{"compound": "slab of AlN(10-10) with one NH₂ adsorbed at each top-layer Al site and one H at each top-layer N site", "system": "etch step *Al + *NH + HCl(g) + H2O(g) → *Al-Cl + *NH-H + H2O(g) (HCl splitting its H-Cl bond over Al and NH, with H2O as the proton's relay), cell area 0.93 nm²", "method": "rev-vdW-DF2//r2SCAN+rVV10", "remark": "not checked against measurements", "reaction energy from separated reactants to separated products [eV]": 1.58}
{"compound": "LiF(100)", "system": "ligand transfer F* + HCOOH → HCOO* + HF, which hands HCOO to a top Li atom (originally bonded to 5 F), 1.18 nm² cell", "method": "rev-vdW-DF2//r2SCAN+rVV10", "remark": "not checked against measurements; the ligand ends on another atom", "reaction energy from the separated reactants to the separated products [eV]": 0.63}
{"compound": "reaction H2* → 2 H* on Mo(110) precovered with 1.7 PhMe per nm²", "system": "supercell area of 1.75 nm²", "method": "r2SCAN+rVV10//rev-vdW-DF2", "remark": "not checked against measurements; the search may have missed a lower arrangement of the layer", "energy of reaction with all species adsorbed separately [eV]": -1.20}
{"compound": "splitting of surface-bound MoO₂I into surface-bound MoOI and one oxygen adatom on the molybdenum/silicon-terminated (110) face of tetragonal MoSi₂", "method": "rev-vdW-DF2", "remark": "this method puts whole depositions too far uphill", "energy of reaction with all species adsorbed separately [eV]": -0.06}